First-principles data

Calculations on a substitutional Sn impurity at the Ta site in tantalum(IV) carbide (Fm-3m) (rich limits set by the pure elements or spontaneous vacancies, ignoring other compounds) with optB86b-vdW on r2SCAN geometries (remark: not checked against measurements) yield a solution energy (Ta-rich, Sn from bulk Sn) of 4.89 eV and a solution energy (C-rich, Sn from bulk Sn) of 4.30 eV.

With DFT (r2SCAN), we obtain for Br trapped at a vacancy of N in Ta2N (P-31m) (the lowest of the inequivalent N sites, Br next to 6 Ta and 3 N, including the vacancy's formation, Br taken from Br2 gas, removed N referred to the pure element) (remark: not checked against measurements) a solution energy (without zero-point energy) of 8.64 eV and a solution energy (with zero-point energy) of 8.68 eV.

With PBEsol on r2SCAN geometries, we obtain for a substitutional Nb impurity at the Mo site in moly disilicide (I4/mmm) (remark: not checked against measurements; may not be converged with the cell's size) a solution energy (against bulk Nb and bulk Mo) of 0.14 eV.

Calculations on an extra Bi atom in amorphous Ir45Ta55 (relaxed from the largest voids, mean over sites) with DFT (r2SCAN) (remark: not checked against measurements; a learned potential made the glass) yield a solution energy (against bulk Bi) of 2.37 eV and a solution energy at the easiest hop's saddle (against bulk Bi) of 4.00 eV.

Calculations on iridium interstitial in amorphous Sc$_{2}$O$_{3}$ (charge 0, mean over cells' lowest sites) with PBEsol on r2SCAN geometries (remark: not checked against measurements; a learned potential made the glass) yield a solution energy (against bulk Ir) of 3.55 eV and a solution energy (against a free Ir atom) of -4.82 eV.

With PBE0-D3(BJ) on r2SCAN+rVV10 geometries, we obtain for one triplet O2 molecule in amorphous Y2O3 (at one cell's lowest site, centred 2.32 Å from the nearest atom of the undisturbed glass, closest contact O to O 2.40 Å) (remark: not checked against measurements; a learned potential made the glass; bonds of the glass change; the search can miss sites where the gas takes an electron or reacts; the gas is partly an ion, which semilocal DFT favours; some of the gas's spin passes to the glass) a solution energy (from the free gas, negative if bound) of 1.25 eV.

With DFT (r2SCAN), we obtain for Re on Al's site in Ru2Al3 (I4/mmm) (the lowest of the inequivalent sites) (remark: not checked against measurements) a solution energy (against bulk Re and bulk Al) of 1.73 eV.

Calculations on Ir on C's site in W2C (P-31m) (the lowest of the inequivalent sites) with DFT (r2SCAN) (remark: not checked against measurements) yield a solution energy (against bulk Ir and diamond) of 4.42 eV.

Calculations on a Be interstitial in niobium disilicide (P6$_{2}$22) with optB86b-vdW on r2SCAN geometries (remark: not checked against measurements) yield a solution energy (against bulk Be) of 1.26 eV.

With r2SCAN on r2SCAN+rVV10 geometries, we obtain for one triplet O2 molecule in Ta$_{3}$N$_{5}$ in non-crystalline form (at one cell's lowest site, centred 2.27 Å from the nearest atom of the undisturbed glass, closest contact O to Ta 2.28 Å) (remark: not checked against measurements; a learned potential made the glass; the search can miss sites where the gas takes an electron or reacts; for the intact gas, which may also react with the glass; the gas is partly an ion, which semilocal DFT favours; some of the gas's spin passes to the glass) a solution energy (from the free gas, negative if bound) of 1.07 eV.

With DFT (r2SCAN), we obtain for a substitutional Hf impurity at the Si site in ruthenium monosilicide (Pm-3m) (rich limits set by the pure elements or spontaneous vacancies, ignoring other compounds) (remark: not checked against measurements) a solution energy (Ru-rich, Hf from bulk Hf) of -0.54 eV and a solution energy (Si-rich, Hf from bulk Hf) of -0.27 eV.

With PBEsol on r2SCAN geometries, we obtain for an extra Zr atom in amorphous W4N (relaxed from the largest voids, mean over sites) (remark: not checked against measurements; a learned potential made the glass; the glass settled further at some sites) a solution energy (against bulk Zr) of 0.02 eV.